First-principles data

| formula | symmetry | method | remark | formation energy referenced to the C2/m phases of Ca₅MgS₆ and Ca₅MgTe₆ [meV/atom] |
|---|---|---|---|---|
| Ca₅MgTe₄S₂ | C2/m | PBE0 | doubtful: it includes the strain energy of another functional's geometry | 50.59 |